Simulation summary

PtAu (Pmmn) | r2SCAN | unit cell dimension a 2.838 Å | unit cell dimension b 4.006 Å | length of lattice vector c 5.755 Å | ρ_calc 19.90 g/cm3 | mean nearest-neighbour distance 2.805 Å | mean Au–neighbor distance (12 nearest neighbors) 2.860 Å